First-principles data

compound; space group; case; functional; result
tungsten trisulphide; Pm-3m; (111) in-plane biaxial strain of +1.2%; PET-OMAD-S (machine-learned potential); "energy relative to the unstrained cell 2.050 meV/atom; mean in-plane stress, positive in tension 1.125 GPa"
Mn1 Ni6 Pt5; P4/mmm; -; r2SCAN meta-GGA; "lattice constant a 2.717 Å; lattice constant c 21.13 Å; density 14.72 g/cm³; mean distance to the nearest neighbour 2.594 Å; shortest distance from Pt to its first shell of neighbours 2.607 Å; longest distance from Pt to its first shell of neighbours 2.717 Å"